First-principles data

[HSE12s] Ga₃AsSb₂ (Pmm2), neutral missing Sb atom (V_{Sb}) (site 2 of 3), supercell of 24 atoms (remark: doubtful): net spin moment of the cell = 0.500 μB, largest spin moment on one atom = 0.067 μB
[EAM (force field)] W₄CoCuAl₁₀ (P4/mmm): elastic constant C44 = 46.35 GPa, Poisson's ratio (Hill average) = 0.391
[DFT-HSE06] YRh₂Sn (P6₃/mmc), neutral Rh-on-Y antisite (Rh_{Y}), supercell of 32 atoms: density of states within about 0.4 eV of the Fermi level = 0.493 states/eV per atom
[BEEF-vdW] MgScSe2 (R3m): density of states within about 0.4 eV of the Fermi level = 0.532 states/eV per atom
[DFT-PBEsol] Sr2CuO3 (Immm), H substituting for O (next to 2 Cu), 16.7% H: density of states within about 0.4 eV of the Fermi level = 0.180 states/eV per atom
[DFT-PBEsol] Rb₃FeO₃ (C2/m), Ni atom occupying a Fe lattice site (Ni_{Fe}), 1/4 substitution: net spin moment of the cell = 2 μB, largest spin moment on one atom = 3.373 μB
[DFT-PBEsol] AgCu2Al4 (I4mm), (100) surface, 6.9 Å film: shortest distance between two atoms = 2.380 Å
[rSCAN] GeSc2Te4 (I-4m2), (100) surface, 8.7 Å film: ionization energy = 4.91 eV
[DFT-r2SCAN] LuRh₂ Laves phase, Ni atom occupying a Rh lattice site (Ni_{Rh}), 1/16 substitution: lattice constant a = 7.391 Å, mean distance from the doped site to its 6 nearest neighbours = 2.553 Å, change in volume per atom = -0.971 %
[optPBE-vdW] Sn₃Bi₆SbAs₂ (C2/m) (remark: doubtful: the cell and its end members may not have kept one structure): energy of mixing from SnBi2Sb and SnBi2As in the R-3m structure = 3.255 meV/atom
[EAM (force field)] TiPtAuCu (I4̄m2): lowest optical phonon at the zone centre (negative if imaginary) = 96.50 cm⁻¹
[DFT-r2SCAN] ordered Cd₀.₁₂₅Zn₀.₈₇₅S (Pm), P atom occupying a S lattice site (P_{S}) (site 6 of 8), 1/16 substitution: substitution energy = 2.47 eV
[r2SCAN+SOC] ScZr₂N₃(101̄0) surface (P3̄m1), 8.3 Å thick film: density of states within about 0.2 eV of the Fermi level = 0.412 states/eV per atom
[r2SCAN+SOC] LaRhAsF(101) surface (P4/nmm), 10.9 Å thick film: surface energy = 1.09 J/m2
[PBEsol+U] KRbU₂O₆ (Fm3̄m): net magnetic moment = 0.20 μB/atom
[DFT-r2SCAN] perovskite CdSnO₃, Si atom occupying a Sn lattice site (Si_{Sn}), 1/8 substitution: lattice constant a = 5.542 Å, lattice constant b = 7.820 Å, lattice constant c = 5.426 Å, mean distance from the doped site to its 6 nearest neighbours = 1.858 Å, change in volume per atom = -2.974 %